When Ni12Sn3Ta in P4/mmm is calculated with r²SCAN, the absorption of a small sphere in water (400 to 700 nm) is 16 μm²/μm³ and the absorption of a small sphere in water (700 to 1350 nm) is 2.9 μm²/μm³.
When KLiTcF6 in P-31c is calculated with r²SCAN, the volume is 15.3 Å³/atom.
When BaAsSe3 in P21/c is calculated with r²SCAN+rVV10, the volume is 30.1 Å³/atom.
When CaPd5Si2Y in P4/mmm is calculated with r²SCAN, the absorption of a small sphere in water (400 to 700 nm) is 23 μm²/μm³ and the absorption of a small sphere in water (700 to 1350 nm) is 5.0 μm²/μm³.
When CoIn2IrLa6 in I4/mmm is calculated with r²SCAN, the interband ε2 (3 eV) is 10 and the interband ε2 (5 eV) is 6.9.
When Fe6Ge2N in P4/mmm is calculated with r²SCAN, the states at the Fermi level is 0.44 per eV per atom.
We ran r²SCAN+rVV10 on BaLu2Se4 in Pnma and found that its bulk modulus is 60 GPa.
We ran r²SCAN+SOC on As2IrSi3 in P1 and found that its r2SCAN gap with the coupling is 0.62 eV.